crystal, case, functional, Eckart κ(T) for the highest transition state at T = 100 °C, Eckart κ(T) for the highest transition state at T = 200 °C, Eckart κ(T) for the highest transition state at T = 300 °C, Eckart κ(T) for the highest transition state at T = 400 °C
gas-phase abstraction Ru(EtCp)(dmpd) + OH → Ru(cyclo[C(CH2CH2)CHCHCHCH])(dmpd) + H2O, "dmpd: 2,4-dimethylpentadienyl", ωB97M-V//ωB97X-D3(BJ), 1, 1, 1, 1